Ba2HgMoO6 [Fm-3m] by HSE06 => calculated bandgap 3.39 eV
HfO3 [R-3m] by MS-B86bl => calculated bandgap 0.00 eV
CaCuF6 [R-3] by vdW-DF-C09 => calculated bandgap 0.00 eV
C4H5BrN2O [P-1], at 3 GPa by r²SCAN+D3(BJ) => calculated bandgap 3.73 eV